DFT results

With r2SCAN+D3(BJ), we obtain for Bi3SbS3Te3 [Pm, #6] (-0.8% axial strain in the [010] direction) a cell length a of 7.219 Å, a unit cell dimension b of 4.123 Å, a c-axis lattice parameter of 10.37 Å, a crystallographic density Dx of 6.806 g/cm3, a mean nearest-neighbour (NN) spacing of 2.895 Å and a shortest Sb–X distance (X in the first shell) of 2.686 Å.
With r2SCAN, we obtain for AuGaSTe [I212121, #24] a crystallographic density Dx of 6.952 g/cm3, a mean nearest-neighbour (NN) spacing of 2.467 Å, a cell length a of 5.872 Å, a unit cell dimension b of 6.102 Å, a c-axis lattice parameter of 11.37 Å and a mean distance d_avg of the 4 nearest atoms from the Au site of 2.645 Å.
Calculations on thallium bismuth selenide (Tl3BiSe4) [I4/mmm, #139] with r2SCAN (remark: without LO-TO splitting) yield an ω_max(Γ) of 125 cm-1.
Calculations on NiAlSn intermetallic [F-43m, #216] with HSE06 yield a wavenumber of the lowest-lying optical phonon at the Brillouin zone centre (negative if imaginary) of 205.8 cm-1.
Calculations on CaCrOSe [Pmn21, #31] with HSE06 (remark: doubtful: it relaxed to a cell whose proportions differ from the given one's by over 8%) yield a net spin moment of 0.00 Bohr magnetons per atom.
With PBEsol, we obtain for zirconium tin oxide (ZrSnO4) [I-4m2, #119] (remark: doubtful: two programs disagree under PBEsol) a lattice contribution to the c-axis thermal conductivity at room temperature of 10.03 W/(m·K).
With SevenNet-0 (machine-learned potential), we obtain for CaSnSeTe [Pmm2, #25] a heat of formation of -1.04 eV per atom.
With PBEsol, we obtain for magnesium tin selenide (MgSnSe2) [R-3m, #166] an elastic constant C33 of 92.16 GPa, an elastic constant C44 of 39.41 GPa, a ν_VRH of 0.285, a longitudinal wave velocity of the polycrystalline aggregate of 4.361 km/s, a transverse wave speed cT in a polycrystalline solid of 2.393 km/s and an elastic Debye temperature θD of 276.9 K.
With PBEsol, we obtain for Mo2Al intermetallic [P63/mmc, #194] a wavenumber of the lowest-lying optical phonon at the Brillouin zone centre (negative if imaginary) of -87.06 cm-1.
With PBEsol, we obtain for WAl5 intermetallic [R32, #155] (+3.6% axial strain in the [1-100] direction) a wavenumber of the lowest-lying optical phonon at the Brillouin zone centre (negative if imaginary) of 139.9 cm-1.
With PBEsol, we obtain for lithium barium antimonide (Li4BaSb2) [R-3m, #166] a heat of formation of -0.80 eV per atom.
With MACE-MPA-0 (machine-learned potential), we obtain for Cu2Al3GaO8 [R-3m] a bulk modulus of 172 GPa.
With PET-MAD-S 1.6 (machine-learned potential), we obtain for hexagonal NbB2 a mean atomic volume of 9.3 Å3/atom.
Calculations on AgCuCdSnSe2S2 [P1] with HSE06 yield a calculated bandgap energy of 1.02 eV.
Calculations on Hf4IrAu [P4/mmm] (+3% uniaxial strain along [001], other dimensions held) with LDA yield a calculated bandgap energy of 0.00 eV.
With r2SCAN+rVV10, we obtain for Ba2NiHg intermetallic [R3m, #160] a heat of formation of -0.17 eV per atom.
With r2SCAN, we obtain for ordered Sr0.5Ca0.5Te [R-3m, #166] a relative energy vs. the P4/mmm polymorph of -14.91 meV atom⁻¹.
Calculations on CsTaOBr4 [C2, #5] with r2SCAN yield a mean nearest-neighbour distance of Br of 2.551 Å.
Calculations on RbSbO2 [C2/c] with r2SCAN+D3(BJ) yield a mean atomic volume of 20.3 Å3/atom.
Calculations on Ga3BP4 [R3m] with r2SCAN+D4 yield a heat of formation of -0.33 eV per atom.
With r2SCANh, we obtain for ordered GaP0.25As0.5Sb0.25 [I-4, #82] a calculated bandgap energy of 1.29 eV.
Calculations on calcium vanadium nickel arsenide (CaVNiAs2) [I-4m2, #119] (at the lattice parameters of SrVNiAs2) with r2SCAN yield a net spin moment of 0.25 Bohr magnetons per atom.
With HSE06, we obtain for TiNbCu3Al intermetallic [Amm2, #38] a calculated bandgap energy of 0.00 eV.
With r2SCAN+D3(BJ)-ATM, we obtain for NaAgLiRhH6 [P3m1, #156] (remark: doubtful: the cell and its end members may not have kept one structure) a ΔE_mix vs. P-3m1 Na2LiRhH6 and P-3m1 Ag2LiRhH6 of 9.934 meV atom⁻¹.